| Compound | System | Functional | Remark | Standard Gibbs free energy change at 25 °C [kJ mol⁻¹] |
|---|---|---|---|---|
| aqueous conversion of [Ru(C6H6O7)(H2O)4]⁺ (octahedral, doublet, ligand bound by 1 alcohol O and 1 carboxyl O, protonated at carboxyl O ×2) to [Ru(C6H6O7)(H2O)3]⁺ (octahedral, doublet, ligand bound by 1 alcohol OH and 2 carboxyl O, protonated at carboxyl O and coordinated alcohol O) | balanced by liquid water; ligand, in any protonation state: citrate | ωB97M-V/SMD//B3LYP-D4 with no outer waters | not checked against measurements | -6.2 |
| aqueous conversion of [ZrCl(H2O)7]³⁺ (dodecahedral, singlet) to [ZrCl(H2O)8]³⁺ (tricapped trigonal prismatic, singlet) | water gained or lost referenced to the liquid | r²SCAN-D4/SMD//B3LYP-D4 with no outer waters | not checked against measurements | 20.9 |
| aqueous conversion of [Cu(C3H3O4)(H2O)4]⁺ (square pyramidal, doublet, ligand bound by 1 carboxyl O, protonated at carboxyl O) to [Cu(C3H3O4)(H2O)5]⁺ (octahedral, doublet, ligand bound by 1 carboxyl O, protonated at carboxyl O) | balanced by liquid water; ligand, in any protonation state: malonate | PBE0-D3(BJ)/SMD//B3LYP-D4 with no outer waters | not checked against measurements | 7.2 |
| aqueous conversion of [TiOCl2(OH)2(H2O)]²⁻ (octahedral, singlet) to [TiOCl2(OH)2]²⁻ (trigonal bipyramidal, singlet) | water gained or lost referenced to the liquid | ωB97M-V/SMD//B3LYP-D4 with 12 explicit outer waters and a learned potential's vibrations | not checked against measurements; unsure by about 10 kJ/mol; a species often fell apart among outer waters | 8.0 |
| aqueous conversion of [Sb(OH)4]⁻ (seesaw, singlet) to [SbO(OH)2]⁻ (trigonal pyramidal, singlet) | water gained or lost referenced to the liquid | ωB97M-V/SMD//B3LYP-D4 with no outer waters | not checked against measurements | 14.5 |
| aqueous conversion of [Sn(C2H3O2)(OH)3(H2O)2] (distorted octahedral, singlet, ligand bound by 1 carboxyl O) to [Sn(C2H3O2)(OH)3(H2O)] (octahedral, singlet, ligand bound by 2 carboxyl O) | balanced by liquid water; ligand, in any protonation state: acetate | PBE0-D3(BJ)/SMD//B3LYP-D4 with no outer waters | not checked against measurements | -9.8 |
| the aqueous conversion of [NbOCl(OH)2(H2O)2] (distorted octahedral, singlet) to [NbOCl(OH)2(H2O)] (trigonal bipyramidal, singlet) | balanced by liquid water | LC-ωPBE-D3(BJ)/SMD//B3LYP-D4 with no outer waters | not checked against measurements | 17.5 |
| aqueous conversion of [Co(C6H4O2)2]²⁻ (tetrahedral, quartet, ligand bound by 4 phenolic O) to [Co(C6H4O2)2(H2O)]²⁻ (trigonal bipyramidal, quartet, ligand bound by 4 phenolic O) | balanced by liquid water; ligand, in any protonation state: catecholate | ωB97M-V/SMD//B3LYP-D4 with 12 explicit outer waters and a learned potential's vibrations | not checked against measurements; unsure by about 10 kJ/mol | 13.0 |
| aqueous conversion of [Ni(NO3)3(H2O)3]⁻ (octahedral, triplet, ligand bound by 3 O) to [Ni(NO3)3(H2O)2]⁻ (octahedral, triplet, ligand bound by 4 O) | balanced by liquid water; ligand, in any protonation state: nitrate | ωB97M-V/SMD//B3LYP-D4 with no outer waters | not checked against measurements | 3.2 |
| the aqueous conversion of [Sb(NH2OH)(OH)3] (seesaw, singlet, ligand bound by 1 amine N, protonated at O on N) to [Sb(NH2O)(OH)2] (trigonal pyramidal, singlet, ligand bound by 1 O on N) | balanced by liquid water; ligand, in any protonation state: hydroxylamine | ωB97M-V/SMD//B3LYP-D4 with 12 explicit outer waters and a learned potential's vibrations | not checked against measurements; unsure by about 10 kJ/mol | 14.0 |
| aqueous conversion of [Si(C6H5O3)(OH)4]⁻ (trigonal bipyramidal, singlet, ligand bound by 1 phenolic O) to [SiO(C6H5O3)(OH)2]⁻ (tetrahedral, singlet, ligand bound by 1 phenolic O) | balanced by liquid water; ligand, in any protonation state: maltolate | ωB97M-V/SMD//B3LYP-D4 with no outer waters | not checked against measurements | 3.6 |
| aqueous conversion of [Hf(SO4)2(H2O)4] (dodecahedral, singlet, ligand bound by 4 sulfuryl O) to [Hf(SO4)2(H2O)5] (square antiprismatic, singlet, ligand bound by 3 sulfuryl O) | balanced by liquid water; ligand, in any protonation state: sulfate | LC-ωPBE-D3(BJ)/SMD//B3LYP-D4 with no outer waters | not checked against measurements | 16.2 |